DFT results

Bi₂SnTe₄ (R3̄m, No. 166) / r²SCAN+rVV10 / shear modulus: 16 GPa / Young's modulus of elasticity: 42 GPa
Na₂Sn(OH)₆ (P3̄, No. 147) / r²SCAN+rVV10 / formation energy per atom: -1.5 eV per atom
PrAsTe (Pnma), (101) surface / r2SCAN / surface energy γ: 0.7 J m⁻²
Ga4SnSb2Se (I-42m) / G0W0 with spin-orbit coupling / calculated energy gap: 0.5 eV
PbBi2Po2S2 (R-3m) / r²SCAN+rVV10 / calculated energy gap: 0.4 eV
Ca₂AgO₂Br₂ (I4/mmm, No. 139) / r²SCAN+rVV10 / net magnetic moment μ: 0.0 μB/atom
NaYIrO₄ (Amm2, No. 38) / r2SCAN / density: 7.53 g/cc / decomposition energy (negative if stable): 42 meV atom⁻¹ / cohesive energy: 5.53 eV per atom / electronic density of states at the Fermi level N(E_F): 0.19 per eV per atom
Zr₅Sn₃Se (P6₃/mcm, No. 193) / r2SCAN / net magnetic moment μ: 0.0 μB/atom
Ba₁₆RhZr₇O₃₂ (P4/mmm, No. 123) / r²SCAN0 (remark: the magnetic order is undecided) / maximum on-site magnetic moment: 0.59 Bohr magnetons / saturation magnetic polarisation J_s: 0.01 T
MnFeP₂(011) slab (Pmc2₁, No. 26) / r2SCAN / surface energy γ: 1.3 J m⁻²
Ca₂YSbO₆ (P2₁/c, No. 14) / r2SCAN / formation energy per atom: -2.9 eV per atom
Rb₂ZnGeTe₄ (I4̄2m, No. 121) / r2SCAN / net magnetic moment μ: 0.0 μB/atom
brookite TiO₂ (Pbca, No. 61), substitutional vanadium on the Ti site / r²SCAN, against HSE06's band edges / donor ionisation energy (E_C − E_D): 1.48 eV / defect acceptor level above the valence band edge: 2.96 eV / deepest defect level measured from the nearest band edge: 1.48 eV
Co₂AsTe₂ (P6₃/mmc, No. 194) / r2SCAN / K_0: 31 GPa
Zn₁₅PdO₁₆ (P1, No. 1) / r2SCAN (remark: the magnetic order is undecided) / maximum on-site magnetic moment: 1.12 Bohr magnetons / saturation magnetic polarisation J_s: 0.06 T / energetic preference for ferromagnetism over the lowest-lying alternative ordering: 0.0 meV per magnetic atom
AgZn₂AlTe₄ (I4̄, No. 82) / r²SCAN+rVV10 / shear modulus: 21 GPa / Young's modulus of elasticity: 55 GPa